Computed values

With r2SCAN+rVV10, we obtain for C₆H₈Br₂N₂Ni (P2/c) a mean distance from the Br site to its 3 nearest neighbours of 2.440 Å.

Calculations on Br6 Mg1 Sr2 (C2/m) with r2SCAN+D3(BJ) yield a mean distance from the Br site to its 3 nearest neighbours of 2.992 Å.